## HfB12 (Fm-3m)
PBEsol, harmonic results
PBEsol frequency of the lowest zone-center optical mode (imaginary given as negative): 167 cm^-1
highest zone-centre vibrational frequency in PBEsol neglecting LO–TO splitting: 1119 cm^-1
minimum phonon wavenumber over wave vectors that double the unit cell (DFT-PBEsol, negative when imaginary): 68 cm^-1
GGA-PBEsol frequency of the leading phonon instability (negative, 0 if absent): 0 cm^-1
highest phonon frequency calculated with PBEsol: 1119 cm^-1
⟨ω_ph⟩ from PBEsol: 636 cm^-1

## LaAgSi (lanthanum silver silicide) (#187)
r2SCAN meta-GGA results
magnetization M: 0.00 μB/atom

## tI32-BaGe3
r2SCAN, from the optical spectrum results
ω_p,intra: 4.31 eV

## Na2ReP2 (sodium rhenium phosphide) (#72)
r2SCAN+rVV10 results
width of the photon-energy interval showing hyperbolic behaviour: 0.36 eV
CIELAB chroma C*_ab: 17
L*: 54
colour coordinate a*: 10
color coordinate b*: -14
minimum plasma energy over polarizations: 1.32 eV